DFT results

r²SCAN+U predicts that KCrZr2O6 in P2/m (remark: the magnetic order is undecided) has a largest atomic moment of 2.46 μB, a magnetisation of 0.22 T and a lead of parallel spins over the best other order of 0.0 meV per magnetic atom. hybrid DFT (HSE06) gives K3As (tripotassium arsenide) in P63/mmc a computed band gap of 0.74 eV. r²SCANh predicts that Li2AuCl3 in P2/c has a computed band gap of 3.52 eV. r²SCAN+U gives Ac2CoInO6 in Fm-3m (treated as non-magnetic) a density of 9.35 g/cm³. DFT (r2SCAN) gives Ga4PbBi5 in R3m a net moment of 0.00 μB per atom. DFT (r2SCAN) predicts that Mn4CuAl3 in I4/mmm has a volume of 13.4 Å³ per atom. DFT (r2SCAN) gives CsCl-type CaTl in Pm-3m a shear modulus of 20 GPa and a Young's modulus of 51 GPa. the learned potential PET-OMATPES, at its own relaxed structure and not DFT's predicts that Rb2NiMn2O6 in C2/m has a volume in a learned potential, at its own relaxed structure of 13.23 Å³ per atom, a formation energy in a learned potential, at its own relaxed structures of -1.830 eV per atom and an energy above rivals in a learned potential, at its own relaxed structures of 16 meV per atom. hybrid DFT (HSE06) predicts that RbNaV2O6 in C2/c has a computed band gap of 4.85 eV. DFT (r2SCAN) gives Co2V3O10 in P-1 a density of 5.20 g/cm³, an energy above competing phases of 100 meV/atom, a cohesive energy of 5.50 eV/atom and a states at Fermi level of 0.08 per eV per atom. DFT (r2SCAN) gives NaAg(NO2)2 (sodium silver nitrite) in Cm (gap: HSE06, wavelength: 589, thickness: 500) a computed Kane energy of the transition across the least direct gap of 0.06 eV. r²SCAN+rVV10 gives Ta7Te4 in Amm2 a volume of 24.1 Å³ per atom. r²SCAN+U gives K2LiNi3O8 in Pm an energy of formation of -1.14 eV per atom. r²SCAN+rVV10 predicts that Cs2NiSe2 in P-1 has a volume of 33.3 Å³ per atom. r²SCAN+U gives VO2F (vanadium dioxide fluoride) in Pmn21 an energy of formation of -2.43 eV per atom. DFT (PBE) predicts that Nb7Rh in Pm-3 has an energy of formation of -0.09 eV per atom.